Computed values

acid hydrolysis of the Si–Si bond in the silicon cluster model Si(SiH3)3-SiH3 by H3O⁺ in aqueous solution, explicit solvation by 3 extra waters, 1 molar etchant, dissociative channel
functional: PBE0-D3(BJ)/SMD//B3LYP-D4
remark: this method missed its lab check; the change with temperature is unreliable; probably too high, as the hydronium must stay beside the bond
log10 of the Eyring rate per bond in s⁻¹ (80 °C, 1 mol/L of etchant): -19.3
log10 of the Eyring rate per bond in s⁻¹ (160 °C, 1 mol/L of etchant): -14.9

NH3-facilitated splitting of the Si–N linkage of Si(NH2)2(OH)-NH2 (a molecular model of silicon nitride) by water in aqueous media, 3 additional explicit water molecules, 1 M etchant, direct pathway without adduct formation
functional: LC-ωPBE-D3(BJ)/SMD//B3LYP-D4
remark: this method missed its lab check; the change with temperature is unreliable; ωB97M-V's Si-N barriers are far below those from measured etch rates
log10 of the Eyring rate per bond in s⁻¹ (80 °C, 1 mol/L of etchant): 2.8

rupture of the Si–N linkage of Si(NHSiH3)(OH)2-NHSiH3, a molecular model of silicon nitride, by F⁻ together with NH4⁺ in aqueous medium, 3 more waters included explicitly, 1 mol dm⁻³ etchant with its components already associated, proceeds associatively
functional: ωB97M-V/C-PCM//B3LYP-D4
remark: this method missed its lab check; the change with temperature is unreliable; ωB97M-V's Si-N barriers are far below those from measured etch rates
log10 of the Eyring rate per bond in s⁻¹ (80 °C, 1 mol/L of preassociated etchant): 4.1

the aqueous cleavage of the Zn-S bond of Zn(OH)(H2O)2-SH (a cluster model of ZnS) by HBr, 3 further explicit waters, etchant at 1 mol/L, its parts already together, direct path with no adduct
functional: ωB97M-V/C-PCM//B3LYP-D4
remark: this method missed its lab check; the change with temperature is unreliable; the metal has fewer neighbors than in many solids, so may react far more easily than its film; the metal may hold too few waters; ωB97M-V's barriers on metals are below measured ones
log10 of the Eyring rate per bond in s⁻¹ (80 °C, 1 mol/L of preassociated etchant): 5.1

MoO2(OH)-NHMoO2OH + H3PO4 reaction in water (Mo–N cleavage, cluster model of an oxidized Mo nitride surface), 3 additional explicit H₂O, etchant at 1 mol L⁻¹, path starting with binding of the new group at the metal center
functional: LC-ωPBE-D3(BJ)/SMD//B3LYP-D4
remark: this method missed its lab check; the change with temperature is unreliable; rough, as its top isn't a saddle; the metal has fewer neighbors than in many solids, so may react far more easily than its film; the metal may hold too few waters; ωB97M-V's barriers on metals are below measured ones; forms with a further bridge, which can be much lower, were left out
log10 of the Eyring rate per bond in s⁻¹ (80 °C, 1 mol/L of etchant): 9.6
log10 of the Eyring rate per bond in s⁻¹ (160 °C, 1 mol/L of etchant): 10.2

aqueous acid hydrolysis of the Si-H bond of SiH2(SiH3)-H, a cluster model of silicon, with H3O⁺, 3 additional explicit water molecules, 1 M etchant, direct pathway without adduct formation
functional: DLPNO-CCSD(T)/CBS//B3LYP-D4 plus ωB97M-V/SMD solvation
remark: this method missed its lab check; the change with temperature is unreliable; probably too high, as the hydronium must stay beside the bond
log10 of the Eyring rate per bond in s⁻¹ (80 °C, 1 mol/L of etchant): -9.7
log10 of the Eyring rate per bond in s⁻¹ (160 °C, 1 mol/L of etchant): -7.2

Ta2O5 etching in water (cluster TaO(OH)2-OTaO(OH)2, Ta-O bond broken by 2 HF), reactants plus 3 explicit H2O, preformed etchant complex conc. 1 M, incoming group attaches to the metal first
functional: ωB97M-V/C-PCM//B3LYP-D4
remark: this method missed its lab check; the change with temperature is unreliable; rough, as its top isn't a saddle; the metal has fewer neighbors than in many solids, so may react far more easily than its film; the metal may hold too few waters; ωB97M-V's barriers on metals are below measured ones; forms with a further bridge, which can be much lower, were left out
log10 of the Eyring rate per bond in s⁻¹ (80 °C, 1 mol/L of preassociated etchant): -0.8

H2SO4-mediated Ti–O bond scission in the TiO2 model cluster Ti(OH)3-OTi(OH)3 in water, reactants plus 3 explicit H2O, preformed etchant complex conc. 1 M, incoming group attaches to the metal first
functional: LC-ωPBE-D3(BJ)/SMD//B3LYP-D4
remark: this method missed its lab check; the change with temperature is unreliable; the metal has fewer neighbors than in many solids, so may react far more easily than its film; the metal may hold too few waters; ωB97M-V's barriers on metals are below measured ones; forms with a further bridge, which can be much lower, were left out
log10 of the Eyring rate per bond in s⁻¹ (160 °C, 1 mol/L of preassociated etchant): 7.7

wet-etch reaction in which liquid water breaks the Ge-Ge bond of germanium modeled as a Ge(OH)F2-GeH3 cluster, +3 explicit H2O, pure H2O, associative
functional: r2SCAN-D4/SMD//B3LYP-D4
remark: this method missed its lab check; the change with temperature is unreliable; ωB97M-V's barriers for Ge and SiGe are far above those from measured etch rates
log10 of the Eyring rate per bond in s⁻¹ (80 °C, in pure water): -12.5
log10 of the Eyring rate per bond in s⁻¹ (160 °C, in pure water): -9.4

HF-mediated Si-Si bond rupture of SiH(NH2)2-SiH3 in aqueous solution, a cluster model of SRN (silicon-rich nitride), microsolvated by 3 extra waters, 1 mol/L etchant, associative route
functional: DLPNO-CCSD(T)/CBS//B3LYP-D4 plus ωB97M-V/SMD solvation
remark: this method missed its lab check; the change with temperature is unreliable; probably overstates the barrier, as another protonated group would leave first
log10 of the Eyring rate per bond in s⁻¹ (80 °C, 1 mol/L of etchant): 2.8

HF-mediated Al–N bond scission in the AlN model cluster AlCl2(H2O)-NH2 in water, 3 additional explicit H₂O, etchant at 1 mol L⁻¹, path starting with binding of the new group at the metal center
functional: DLPNO-CCSD(T)/CBS//B3LYP-D4 plus ωB97M-V/SMD solvation
remark: this method missed its lab check; the change with temperature is unreliable; the metal has fewer neighbors than in many solids, so may react far more easily than its film; the metal may hold too few waters; ωB97M-V's barriers on metals are below measured ones
log10 of the Eyring rate per bond in s⁻¹ (80 °C, 1 mol/L of etchant): 4.3

neutral Al–N bond hydrolysis in Al(OH)2(H2O)–NH2 (AlN cluster model) in water, hydrolytic cleavage in neat water with 3 additional explicit waters
functional: LC-ωPBE-D3(BJ)/SMD//B3LYP-D4
remark: this method missed its lab check; the change with temperature is unreliable; the metal has fewer neighbors than in many solids, so may react far more easily than its film; the metal may hold too few waters; ωB97M-V's barriers on metals are below measured ones
log10 of the Eyring rate per bond in s⁻¹ (80 °C, in pure water): 5.9
log10 of the Eyring rate per bond in s⁻¹ (160 °C, in pure water): 5.7

the aqueous oxidation of the Si-Ge bond of SiH(GeH3)2-GeH3 (a cluster model of SiGe) by H2O2 with NH3, 3 further explicit waters, etchant at 1 mol/L, its parts already together, multistep oxidation
functional: PBE0-D3(BJ)/SMD//B3LYP-D4
remark: this method missed its lab check; the change with temperature is unreliable; ωB97M-V's barriers for Ge and SiGe are far above those from measured etch rates
log10 of the Eyring rate per bond in s⁻¹ (80 °C, 1 mol/L of preassociated etchant): 0.5

attack of aqueous F⁻, accompanied by NH4⁺, on SiGe (modeled by the GeH(SiH3)2-SiH3 cluster) with rupture of the Ge–Si bond, 3 more waters included explicitly, 1 mol dm⁻³ etchant with its components already associated, proceeds directly with no adduct
functional: r2SCAN-D4/SMD//B3LYP-D4
remark: this method missed its lab check; the change with temperature is unreliable; ωB97M-V's barriers for Ge and SiGe are far above those from measured etch rates
log10 of the Eyring rate per bond in s⁻¹ (80 °C, 1 mol/L of preassociated etchant): -15.6

aqueous-phase rupture of the Si–H bond of SiH3-H by the HF2⁻ anion, with the NH4⁺ cation, 3 more waters included explicitly, 1 mol dm⁻³ etchant with its components already associated, proceeds associatively
functional: DLPNO-CCSD(T)/CBS//B3LYP-D4 plus ωB97M-V/SMD solvation
remark: this method missed its lab check; the change with temperature is unreliable
log10 of the Eyring rate per bond in s⁻¹ (80 °C, 1 mol/L of preassociated etchant): -0.2

Si–N bond cleavage by F⁻ in the silicon nitride cluster model Si(OH)3-NH2 in aqueous solution, microsolvated by 6 extra waters, 1 mol/L etchant, associative route
functional: ωB97M-V/C-PCM//B3LYP-D4
remark: this method missed its lab check; the change with temperature is unreliable; ωB97M-V's Si-N barriers are far below those from measured etch rates
log10 of the Eyring rate per bond in s⁻¹ (80 °C, 1 mol/L of etchant): 4.9

Si–N scission of a water-solvated silicon nitride cluster (Si(OH)3-NHSiH3) by H3PO4 in combination with the H3O⁺ cation, 3 more waters included explicitly, 1 mol dm⁻³ etchant with its components already associated, proceeds associatively
functional: ωB97M-V/C-PCM//B3LYP-D4
remark: this method missed its lab check; the change with temperature is unreliable; ωB97M-V's Si-N barriers are far below those from measured etch rates
log10 of the Eyring rate per bond in s⁻¹ (80 °C, 1 mol/L of preassociated etchant): 4.5
log10 of the Eyring rate per bond in s⁻¹ (160 °C, 1 mol/L of preassociated etchant): 4.0

silicon oxidation by aqueous H2O2 in the cluster approximation (Si-Si bond of SiF3-SiH2OH), explicit solvation by 3 extra waters, 1 molar etchant, oxidation in more than one elementary step
functional: ωB97M-V/C-PCM//B3LYP-D4
remark: this method missed its lab check; the change with temperature is unreliable
log10 of the Eyring rate per bond in s⁻¹ (80 °C, 1 mol/L of etchant): 3.0

the aqueous cleavage of the Si-N bond of Si(NHSiH3)(NH2)2-NH2 (a cluster model of silicon nitride) by H2F3⁻, 3 further explicit waters, etchant at 1 mol/L, associative path
functional: LC-ωPBE-D3(BJ)/SMD//B3LYP-D4
remark: this method missed its lab check; the change with temperature is unreliable; ωB97M-V's Si-N barriers are far below those from measured etch rates
log10 of the Eyring rate per bond in s⁻¹ (80 °C, 1 mol/L of etchant): 8.9

Si-N cleavage reaction in silicon nitride wet etching by aqueous HF2⁻ (model cluster SiF3-N(SiH3)2), microsolvated by 6 extra waters, 1 mol/L etchant, associative route
functional: LC-ωPBE-D3(BJ)/SMD//B3LYP-D4
remark: this method missed its lab check; the change with temperature is unreliable; rough, as its top isn't a saddle; ωB97M-V's Si-N barriers are far below those from measured etch rates
log10 of the Eyring rate per bond in s⁻¹ (80 °C, 1 mol/L of etchant): 5.6

the aqueous cleavage of the Al-N bond of AlCl2(H2O)-NHAl(OH)2(H2O) (a cluster model of AlN) by F⁻, 3 further explicit waters, etchant at 1 mol/L, a path on which the metal first binds the new group
functional: PBE0-D3(BJ)/SMD//B3LYP-D4
remark: this method missed its lab check; the change with temperature is unreliable; the metal has fewer neighbors than in many solids, so may react far more easily than its film; the metal may hold too few waters; ωB97M-V's barriers on metals are below measured ones; forms with a further bridge, which can be much lower, were left out
log10 of the Eyring rate per bond in s⁻¹ (80 °C, 1 mol/L of etchant): 5.6

H3PO4-assisted hydrolysis of the Ge-H bond in GeH(SiH3)2-H, a SiGe cluster model, in water, 3 additional explicit water molecules, 1 M etchant, direct pathway without adduct formation
functional: ωB97M-V/C-PCM//B3LYP-D4
remark: this method missed its lab check; the change with temperature is unreliable; ωB97M-V's barriers for Ge and SiGe are far above those from measured etch rates
log10 of the Eyring rate per bond in s⁻¹ (80 °C, 1 mol/L of etchant): -11.2
log10 of the Eyring rate per bond in s⁻¹ (160 °C, 1 mol/L of etchant): -8.4

H3O⁺-promoted acid hydrolysis of the Si–O bond of the SiF3–OB(OH)2 cluster in water (model of borosilicate glass), microsolvated by 3 extra waters, 1 mol/L etchant, associative route
functional: ωB97M-V/SMD//B3LYP-D4
remark: this method missed its lab check; the change with temperature is unreliable; probably too high, as the hydronium must stay beside the bond
log10 of the Eyring rate per bond in s⁻¹ (80 °C, 1 mol/L of etchant): 2.4
log10 of the Eyring rate per bond in s⁻¹ (160 °C, 1 mol/L of etchant): 2.2

wet-etch reaction in which liquid water breaks the Si-Si bond of silicon modeled as a Si(OH)3-SiH2SiH3 cluster, +3 explicit H2O, pure H2O, associative
functional: PBE0-D3(BJ)/SMD//B3LYP-D4
remark: this method missed its lab check; the change with temperature is unreliable
log10 of the Eyring rate per bond in s⁻¹ (80 °C, in pure water): -1.2
log10 of the Eyring rate per bond in s⁻¹ (160 °C, in pure water): -0.3